Computed values

Calculations on an isolated neutral Ga–Bi atom pair (lowest state found, E_int/V_nn, with V_nn the nuclear repulsion energy) with scalar-relativistic r2SCAN (remark: not checked against measurements) yield a ratio of the interatomic potential to the unscreened nuclear Coulomb repulsion at 0.35 Å of 0.0843, a ratio of the interatomic potential to the unscreened nuclear Coulomb repulsion at 0.4 Å of 0.0665, a ratio of the interatomic potential to the unscreened nuclear Coulomb repulsion at 0.45 Å of 0.0530, a ratio of the interatomic potential to the unscreened nuclear Coulomb repulsion at 0.5 Å of 0.0421, a ratio of the interatomic potential to the unscreened nuclear Coulomb repulsion at 0.6 Å of 0.0268 and a ratio of the interatomic potential to the unscreened nuclear Coulomb repulsion at 0.7 Å of 0.0179. Calculations on an isolated neutral Mg–Ni atom pair (lowest state found, E_int/V_nn, with V_nn the nuclear repulsion energy) with scalar-relativistic r2SCAN (remark: not checked against measurements) yield a ratio of the interatomic potential to the unscreened nuclear Coulomb repulsion at 0.45 Å of 0.0839, a ratio of the interatomic potential to the unscreened nuclear Coulomb repulsion at 0.5 Å of 0.0685, a ratio of the interatomic potential to the unscreened nuclear Coulomb repulsion at 0.6 Å of 0.0472, a ratio of the interatomic potential to the unscreened nuclear Coulomb repulsion at 0.7 Å of 0.0334, a ratio of the interatomic potential to the unscreened nuclear Coulomb repulsion at 0.8 Å of 0.0233 and a ratio of the interatomic potential to the unscreened nuclear Coulomb repulsion at 0.9 Å of 0.0158. With scalar-relativistic r2SCAN, we obtain for an isolated neutral Ru–Ag atom pair (lowest state found, E_int/V_nn, with V_nn the nuclear repulsion energy) (remark: not checked against measurements) a ratio of the interatomic potential to the unscreened nuclear Coulomb repulsion at 0.8 Å of 0.0152, a ratio of the interatomic potential to the unscreened nuclear Coulomb repulsion at 0.9 Å of 0.0102, a ratio of the interatomic potential to the unscreened nuclear Coulomb repulsion at 1 Å of 0.00698, a ratio of the interatomic potential to the unscreened nuclear Coulomb repulsion at 1.1 Å of 0.00488, a ratio of the interatomic potential to the unscreened nuclear Coulomb repulsion at 1.2 Å of 0.00343 and a ratio of the interatomic potential to the unscreened nuclear Coulomb repulsion at 1.3 Å of 0.00240. Calculations on an isolated pair of neutral Cd and Ir atoms (lowest electronic state found, the interaction energy over the bare nuclei's repulsion) with scalar-relativistic r2SCAN (remark: not checked against measurements; lacks spin-orbit coupling, which matters here) yield a ratio of the interatomic potential to the unscreened nuclear Coulomb repulsion at 1.8 Å of 0.000270, a ratio of the interatomic potential to the unscreened nuclear Coulomb repulsion at 2 Å of 8.85e-05, a ratio of the interatomic potential to the unscreened nuclear Coulomb repulsion at 2.2 Å of -2.76e-06 and a ratio of the interatomic potential to the unscreened nuclear Coulomb repulsion at 2.4 Å of -4.43e-05. With scalar-relativistic r2SCAN, we obtain for an isolated neutral Si–In atom pair (lowest state found, E_int/V_nn, with V_nn the nuclear repulsion energy) (remark: not checked against measurements) a ratio of the interatomic potential to the unscreened nuclear Coulomb repulsion at 1.2 Å of 0.00554, a ratio of the interatomic potential to the unscreened nuclear Coulomb repulsion at 1.3 Å of 0.00399, a ratio of the interatomic potential to the unscreened nuclear Coulomb repulsion at 1.4 Å of 0.00285, a ratio of the interatomic potential to the unscreened nuclear Coulomb repulsion at 1.5 Å of 0.00200, a ratio of the interatomic potential to the unscreened nuclear Coulomb repulsion at 1.6 Å of 0.00135 and a ratio of the interatomic potential to the unscreened nuclear Coulomb repulsion at 1.8 Å of 0.000477. Calculations on an isolated pair of neutral C and Cs atoms (lowest electronic state found, the interaction energy over the bare nuclei's repulsion) with scalar-relativistic r2SCAN (remark: not checked against measurements) yield a ratio of the interatomic potential to the unscreened nuclear Coulomb repulsion at 1.6 Å of 0.00126, a ratio of the interatomic potential to the unscreened nuclear Coulomb repulsion at 1.8 Å of 0.000321, a ratio of the interatomic potential to the unscreened nuclear Coulomb repulsion at 2 Å of -0.000246 and a ratio of the interatomic potential to the unscreened nuclear Coulomb repulsion at 2.2 Å of -0.000802. With scalar-relativistic r2SCAN, we obtain for an isolated pair of neutral As and Pb atoms (lowest electronic state found, the interaction energy over the bare nuclei's repulsion) (remark: not checked against measurements) a ratio of the interatomic potential to the unscreened nuclear Coulomb repulsion at 0.8 Å of 0.0124, a ratio of the interatomic potential to the unscreened nuclear Coulomb repulsion at 0.9 Å of 0.00856 and a ratio of the interatomic potential to the unscreened nuclear Coulomb repulsion at 1 Å of 0.00589. Calculations on an isolated neutral Ca–Ga atom pair (lowest state found, E_int/V_nn, with V_nn the nuclear repulsion energy) with scalar-relativistic r2SCAN (remark: not checked against measurements) yield a ratio of the interatomic potential to the unscreened nuclear Coulomb repulsion at 0.5 Å of 0.0642, a ratio of the interatomic potential to the unscreened nuclear Coulomb repulsion at 0.6 Å of 0.0412, a ratio of the interatomic potential to the unscreened nuclear Coulomb repulsion at 0.7 Å of 0.0280, a ratio of the interatomic potential to the unscreened nuclear Coulomb repulsion at 0.8 Å of 0.0200, a ratio of the interatomic potential to the unscreened nuclear Coulomb repulsion at 0.9 Å of 0.0147 and a ratio of the interatomic potential to the unscreened nuclear Coulomb repulsion at 1 Å of 0.0109. With scalar-relativistic r2SCAN, we obtain for a pair of neutral Hg atoms in vacuum (lowest state found, E_int/V_nn, with V_nn the nuclear repulsion energy) (remark: not checked against measurements) a ratio of the interatomic potential to the unscreened nuclear Coulomb repulsion at 1 Å of 0.00430, a ratio of the interatomic potential to the unscreened nuclear Coulomb repulsion at 1.1 Å of 0.00307, a ratio of the interatomic potential to the unscreened nuclear Coulomb repulsion at 1.2 Å of 0.00219, a ratio of the interatomic potential to the unscreened nuclear Coulomb repulsion at 1.3 Å of 0.00158, a ratio of the interatomic potential to the unscreened nuclear Coulomb repulsion at 1.4 Å of 0.00114 and a ratio of the interatomic potential to the unscreened nuclear Coulomb repulsion at 1.5 Å of 0.000815. Calculations on an isolated neutral Cu–I atom pair (lowest state found, E_int/V_nn, with V_nn the nuclear repulsion energy) with scalar-relativistic r2SCAN (remark: not checked against measurements) yield a ratio of the interatomic potential to the unscreened nuclear Coulomb repulsion at 0.3 Å of 0.127, a ratio of the interatomic potential to the unscreened nuclear Coulomb repulsion at 0.35 Å of 0.0994, a ratio of the interatomic potential to the unscreened nuclear Coulomb repulsion at 0.4 Å of 0.0799, a ratio of the interatomic potential to the unscreened nuclear Coulomb repulsion at 0.45 Å of 0.0638, a ratio of the interatomic potential to the unscreened nuclear Coulomb repulsion at 0.5 Å of 0.0505 and a ratio of the interatomic potential to the unscreened nuclear Coulomb repulsion at 0.6 Å of 0.0330. With scalar-relativistic r2SCAN, we obtain for an isolated pair of neutral F and Sc atoms (lowest electronic state found, the interaction energy over the bare nuclei's repulsion) (remark: not checked against measurements) a ratio of the interatomic potential to the unscreened nuclear Coulomb repulsion at 0.9 Å of 0.0157, a ratio of the interatomic potential to the unscreened nuclear Coulomb repulsion at 1 Å of 0.0104, a ratio of the interatomic potential to the unscreened nuclear Coulomb repulsion at 1.1 Å of 0.00630, a ratio of the interatomic potential to the unscreened nuclear Coulomb repulsion at 1.2 Å of 0.00311, a ratio of the interatomic potential to the unscreened nuclear Coulomb repulsion at 1.3 Å of 0.000660 and a ratio of the interatomic potential to the unscreened nuclear Coulomb repulsion at 1.4 Å of -0.00115. With scalar-relativistic r2SCAN, we obtain for an isolated neutral F–Zr atom pair (lowest state found, E_int/V_nn, with V_nn the nuclear repulsion energy) (remark: not checked against measurements; r2SCAN's free Zr atom has a configuration that isn't the lowest in CCSD(T)) a ratio of the interatomic potential to the unscreened nuclear Coulomb repulsion at 1.4 Å of 0.000112, a ratio of the interatomic potential to the unscreened nuclear Coulomb repulsion at 1.5 Å of -0.000820 and a ratio of the interatomic potential to the unscreened nuclear Coulomb repulsion at 1.6 Å of -0.00148. With scalar-relativistic r2SCAN, we obtain for an isolated pair of neutral O and Ne atoms (lowest electronic state found, the interaction energy over the bare nuclei's repulsion) (remark: not checked against measurements) a ratio of the interatomic potential to the unscreened nuclear Coulomb repulsion at 2.2 Å of 0.000191, a ratio of the interatomic potential to the unscreened nuclear Coulomb repulsion at 2.4 Å of 5.2e-05 and a ratio of the interatomic potential to the unscreened nuclear Coulomb repulsion at 2.6 Å of -2.43e-06. With scalar-relativistic r2SCAN, we obtain for an isolated pair of neutral Si and Cl atoms (lowest electronic state found, the interaction energy over the bare nuclei's repulsion) (remark: not checked against measurements) a ratio of the interatomic potential to the unscreened nuclear Coulomb repulsion at 0.4 Å of 0.134, a ratio of the interatomic potential to the unscreened nuclear Coulomb repulsion at 0.45 Å of 0.110, a ratio of the interatomic potential to the unscreened nuclear Coulomb repulsion at 0.5 Å of 0.0900, a ratio of the interatomic potential to the unscreened nuclear Coulomb repulsion at 0.6 Å of 0.0627, a ratio of the interatomic potential to the unscreened nuclear Coulomb repulsion at 0.7 Å of 0.0458 and a ratio of the interatomic potential to the unscreened nuclear Coulomb repulsion at 0.8 Å of 0.0348. With scalar-relativistic r2SCAN, we obtain for an isolated neutral O–Cu atom pair (lowest state found, E_int/V_nn, with V_nn the nuclear repulsion energy) (remark: not checked against measurements) a ratio of the interatomic potential to the unscreened nuclear Coulomb repulsion at 0.9 Å of 0.0120, a ratio of the interatomic potential to the unscreened nuclear Coulomb repulsion at 1 Å of 0.00747, a ratio of the interatomic potential to the unscreened nuclear Coulomb repulsion at 1.1 Å of 0.00419, a ratio of the interatomic potential to the unscreened nuclear Coulomb repulsion at 1.2 Å of 0.00189, a ratio of the interatomic potential to the unscreened nuclear Coulomb repulsion at 1.3 Å of 0.000354 and a ratio of the interatomic potential to the unscreened nuclear Coulomb repulsion at 1.4 Å of -0.000625. Calculations on an isolated neutral B–Fe atom pair (lowest state found, E_int/V_nn, with V_nn the nuclear repulsion energy) with scalar-relativistic r2SCAN (remark: not checked against measurements) yield a ratio of the interatomic potential to the unscreened nuclear Coulomb repulsion at 1.4 Å of -0.00103 and a ratio of the interatomic potential to the unscreened nuclear Coulomb repulsion at 1.5 Å of -0.00185.